Calculated properties

At the r²SCAN+rVV10 level, Pb2(BO3)(IO3) (space group P3) shows a heat of formation of -1.25 eV atom⁻¹.
According to r2SCAN, KHg (space group P-1, No. 2) has a heat of formation of -0.27 eV atom⁻¹. In the lab, it shows a formation enthalpy of -56.1 kJ/mol.
At the r²SCAN+rVV10 level, 3R beta-indium sesquiselenide shows a heat of formation of -0.66 eV atom⁻¹. Experiment gives In2Se3 (phase not stated) a formation enthalpy of -345.6 kJ/mol (298 K).
According to rev-vdW-DF2, BeIBr (space group Cmmm, No. 65) has a heat of formation of -0.77 eV atom⁻¹.
According to r2SCAN, K3SbS4 (space group R3m) has a heat of formation of -1.07 eV atom⁻¹.
At the r²SCAN+rVV10 level, Cs2K2BeP2 (space group R-3m, No. 166) shows a heat of formation of -0.50 eV atom⁻¹.
According to r2SCAN, Th2ReTc3 (space group P6_3/mmc, No. 194) has a heat of formation of -0.10 eV atom⁻¹.
According to r²SCAN+rVV10, La2SnSe4 (space group I212121) has a heat of formation of -1.78 eV atom⁻¹.
At the PBEsol level, RuOsAu3Al3 (space group P4mm, No. 99) shows a heat of formation of -0.41 eV atom⁻¹.
According to HSE06, NaInGe2O6 pyroxene has a heat of formation of -1.78 eV atom⁻¹.
At the r2SCAN level, 2H delafossite YCuO2 shows a heat of formation of -2.59 eV atom⁻¹.
At the r²SCAN+rVV10 level, MgIBr (space group P3m1, No. 156) shows a heat of formation of -1.44 eV atom⁻¹.
At the PBEsol level, Sb2SiO5 (space group P2_1/c, No. 14) shows a heat of formation of -1.87 eV atom⁻¹.
At the r²SCAN+rVV10 level, CaY2Te4 (space group P2/m, No. 10) shows a heat of formation of -1.74 eV atom⁻¹.
At the PBEsol level, Sr4Al4Si4H3 (space group P3m1, No. 156) shows a heat of formation of -0.46 eV atom⁻¹.
According to r2SCAN, LiSr2Mg7P2 (space group P4/nmm, No. 129) has a heat of formation of -0.48 eV atom⁻¹.
According to r2SCAN, Li2HgAl (space group P4/mmm) has a heat of formation of -0.21 eV atom⁻¹.
According to r2SCAN, La2YBi3Te2 (space group I4/mmm, No. 139) has a heat of formation of -1.32 eV atom⁻¹.
At the r2SCAN level, BaOsN2 (space group P4/mmm, No. 123) shows a heat of formation of -0.48 eV atom⁻¹.
At the r2SCAN level, Lu6YOs3 (space group Pmma) (no spin) shows a heat of formation of -0.29 eV atom⁻¹.
According to r2SCAN, caesium tellurate (Cs2TeO4) (space group P4_122, No. 91) has a heat of formation of -1.50 eV atom⁻¹.
At the r²SCAN+rVV10 level, Ta2Si3Te (space group Cmcm, No. 63) shows a heat of formation of -0.36 eV atom⁻¹.
According to r2SCAN, LuAu (space group Cmcm, No. 63) has a heat of formation of -0.93 eV atom⁻¹.
At the r2SCAN level, KSi2N3 (space group Cmc2_1, No. 36) shows a heat of formation of -1.11 eV atom⁻¹.
At the PBE level, BaPdH3 (space group Pm-3m, No. 221) shows a heat of formation of -0.47 eV atom⁻¹.
At the r²SCAN+rVV10 level, SeBr2Cl2 (space group I-42m) shows a heat of formation of -0.33 eV atom⁻¹.
According to r2SCAN, Cu2SiSe4 (space group I-4) has a heat of formation of -0.28 eV atom⁻¹.
According to r2SCAN, LiY2AgS4 (space group P2/m, No. 10) has a heat of formation of -1.83 eV atom⁻¹.
According to r²SCAN+rVV10, PdNb2Te6 (space group C2/m, No. 12) has a heat of formation of -0.47 eV atom⁻¹.
At the r²SCAN+D4 level, HfSeS (space group P-3m1, No. 164) shows a heat of formation of -1.68 eV atom⁻¹.
At the r2SCAN level, Ra4BiS5 (space group I4/m, No. 87) shows a heat of formation of -1.78 eV atom⁻¹.
At the LDA level, Pt2AuBi2Te2 (space group R3m, No. 160) shows a heat of formation of -0.24 eV atom⁻¹.